Computed values

1. monoclinic Sr₄AgCuO₈ in C2/m: vdW-DF-C09 (remark: doubtful: it includes the strain energy of another functional's geometry) E_f -2.04 eV/atom
2. cubic Cs₂RbAgF₆ in Fm3̄m: PET-MAD-S 1.6 (machine-learned potential) E_f -2.31 eV/atom
3. rhombohedral Pb₄HfO₆ in R3̄c: SevenNet-0 (machine-learned potential) E_f -1.63 eV/atom
4. In4Ga3Sb7 in R3m, R3m order with 29% unlike pairs: SCAN (remark: doubtful: it includes the strain energy of another functional's geometry) E_f -0.15 eV/atom
5. wurtzite MgO in P6₃mc: rSCAN E_f -2.95 eV/atom [expt.: MgO (Fm-3m): formation enthalpy = -601.6 kJ/mol, or -3.118 eV/atom (298 K, microcrystal)]
6. CuGaS2 in P63/mmc: SevenNet-l3i5 (machine-learned potential) E_f -0.37 eV/atom
7. monoclinic Ti₃NiSi₄ in Pm: RPBE E_f -0.52 eV/atom
8. tetragonal MgSnO₂ in P4mm: LDA E_f -2.00 eV/atom
9. orthorhombic PtZnSn₈ in C222: PBEsol (remark: doubtful: it includes the strain energy of another functional's geometry) E_f -0.14 eV/atom
10. orthorhombic CuAuSn₈ in C222: SevenNet-0 (machine-learned potential) E_f -0.04 eV/atom
11. hexagonal MgY₂GeS₆ in P6̄m2: r²SCAN (remark: doubtful: it includes the strain energy of another functional's geometry) E_f -1.43 eV/atom
12. rhombohedral NiAl₂B₆ in R3̄m: PBEsol E_f -0.03 eV/atom